Simulation summary

formula, symmetry, case, functional, dilatation normal to the fault plane [Å], "electron potential-energy step across the fault, towards the cation face [eV]"
silicon carbide (SiC), "P6₃mc, hexagonal", "(5,1) 2SSF on (0001), 6H polytype, Zhdanov numbers counted towards the Si face", r²SCAN, 0.002, -0.005